Computed values

At the r2SCAN+rVV10 level, Ba3Ni2Sb4 (C2/m) shows an average partial charge on barium by Bader partitioning of 1.26 e, an average partial charge on nickel by Bader partitioning of -0.30 e and an average partial charge on antimony by Bader partitioning of -0.79 e.
According to r2SCAN+rVV10, NaAuSnTe2 (P2/c) has an average partial charge on sodium by Bader partitioning of 0.85 e, an average partial charge on gold by Bader partitioning of -0.46 e, an average partial charge on tin by Bader partitioning of 0.80 e and an average partial charge on tellurium by Bader partitioning of -0.59 e.
At the DFT (r2SCAN) level, Al21Rh4 (Cmce) shows an average partial charge on rhodium by Bader partitioning of -4.98 e and an average partial charge on aluminum by Bader partitioning of 0.95 e.
At the DFT (r2SCAN) level, AlZn2Fe5 (I4/mmm) shows an average partial charge on iron by Bader partitioning of -0.23 e, an average partial charge on zinc by Bader partitioning of -0.11 e and an average partial charge on aluminum by Bader partitioning of 1.35 e.
According to DFT (r2SCAN), AlInPd2Ni2Hf2 (P-4m2) has an average partial charge on hafnium by Bader partitioning of 1.66 e, an average partial charge on nickel by Bader partitioning of -0.92 e, an average partial charge on palladium by Bader partitioning of -1.46 e, an average partial charge on indium by Bader partitioning of 0.12 e and an average partial charge on aluminum by Bader partitioning of 1.32 e.
At the r2SCAN+rVV10 level, GaTlBr3 (P2_1/c) shows an average partial charge on thallium by Bader partitioning of 0.72 e, an average partial charge on gallium by Bader partitioning of 0.97 e and an average partial charge on bromine by Bader partitioning of -0.56 e.
At the DFT (r2SCAN) level, GaInSr2 (P2_1/m) shows an average partial charge on strontium by Bader partitioning of 1.31 e, an average partial charge on indium by Bader partitioning of -1.28 e and an average partial charge on gallium by Bader partitioning of -1.33 e.
According to DFT (r2SCAN), Ga21Ni10Dy4 (C2/m) has an average partial charge on dysprosium by Bader partitioning of 1.50 e, an average partial charge on nickel by Bader partitioning of -0.64 e and an average partial charge on gallium by Bader partitioning of 0.02 e.
At the r2SCAN+U level, MnNiY2O6 (C2/m) shows an average partial charge on yttrium by Bader partitioning of 2.24 e, an average partial charge on nickel by Bader partitioning of 1.34 e, an average partial charge on manganese by Bader partitioning of 1.98 e and an average partial charge on oxygen by Bader partitioning of -1.30 e.
At the DFT (r2SCAN) level, Y3Cu2In (P4/mmm) shows an average partial charge on yttrium by Bader partitioning of 1.49 e, an average partial charge on copper by Bader partitioning of -1.56 e and an average partial charge on indium by Bader partitioning of -1.35 e.
According to DFT (r2SCAN), Cr3Y2O12 (Pba2) has an average partial charge on yttrium by Bader partitioning of 2.35 e, an average partial charge on chromium by Bader partitioning of 2.23 e and an average partial charge on oxygen by Bader partitioning of -0.95 e.
At the DFT (r2SCAN) level, Sc6Ge2P3Se (C2/m) shows an average partial charge on scandium by Bader partitioning of 1.65 e, an average partial charge on germanium by Bader partitioning of -1.60 e, an average partial charge on phosphorus by Bader partitioning of -1.77 e and an average partial charge on selenium by Bader partitioning of -1.38 e.